First-principles data

LaRhSi2 in R-3m by PET-OMAD-S (machine-learned potential) (remark: without LO-TO splitting) → maximum zone-center phonon frequency (no LO-TO splitting) 323 cm-1
CaMgPd2Ge2 in P-3m1 by GAM (remark: without LO-TO splitting) → maximum zone-center phonon frequency (no LO-TO splitting) 274 cm-1